Crystal, System, Theory, Remark, "N 1s core-level binding energy (CLBE, from the surface's pre-adsorption vacuum level, aligned to one measured peak) [eV]", N 1s binding energy shift relative to the substrate peak [eV]
"NH2/H-terminated AlN(10-10) (one NH2 on each top-layer Al, one H on each top-layer N)", "N atom (in H7N3Ta; bonded to 2 H and Ta; one of 2 alike) of the adsorbed product of the step N-H* + N-Ta(NH2)4* → (N)2Ta(NH2)3* + NH3 (earlier: TaCl5 binds at N-H and loses Cl as HCl, then NH3 replaces the grafted group's Cl with NH2, releasing HCl (four times)), at a coverage of 1.08/nm²", PBEsol ΔSCF on r2SCAN+rVV10 geometries, "its lab check passed, but had no case like this; one NH2 had gained or lost an atom beforehand, which the equation doesn't show; the product may have lower forms", 402.34, 1.40